Calculated properties

Task: estimate the HSE12s result for the (11-20) surface of MnFe2Ni (P3m1) (3.7 Å film).
Answer: density of states within about 0.2 eV of the Fermi energy 0.294 states/eV per atom, degree of spin polarisation around EF 0.10 % and maximum site-projected spin moment 4.442 μ_B

Q: What does DFT-PBEsol give for Ce2Ni2Sn (Immm)?
A: The density of states within about 0.2 eV of the Fermi energy is 2.145 states/eV per atom, the degree of spin polarisation around EF is 26.94 % and the maximum site-projected spin moment is 0.246 μ_B.

Q: What does DFT-r2SCAN give for N5Nb3Ti2(010) surface (C2/m, no. 12) (6.5 Å film)?
A: The density of states within about 0.2 eV of the Fermi energy is 0.543 states/eV per atom.

Task: estimate the DFT-r2SCAN result for Fe3MnNi2(001) surface (C2/m, no. 12) (15.6 Å film).
Answer: density of states within about 0.2 eV of the Fermi energy 0.753 states/eV per atom, degree of spin polarisation around EF -57.25 % and maximum site-projected spin moment 3.837 μ_B

Q: What does DFT-PBEsol give for Co2Fe6N(101) surface (I4/mmm, no. 139) (4.1 Å film)?
A: The density of states within about 0.2 eV of the Fermi energy is 1.030 states/eV per atom, the degree of spin polarisation around EF is -41.83 % and the maximum site-projected spin moment is 2.279 μ_B.

Task: estimate the DFT-HSE06 result for the (110) surface of Mg2ZrTi (P4mm) (8.4 Å film).
Answer: density of states within about 0.2 eV of the Fermi energy 0.701 states/eV per atom

Task: estimate the rVV10 result for a sheet of HfTaNb2S8 (C2/m) (2 layers).
Answer: density of states within about 0.2 eV of the Fermi energy 0.395 states/eV per atom

Task: estimate the v2-sregTM result for Au3Pd2Sn2(010) surface (C2/m, no. 12) (8.7 Å film) (remark: doubtful).
Answer: density of states within about 0.2 eV of the Fermi energy 0.369 states/eV per atom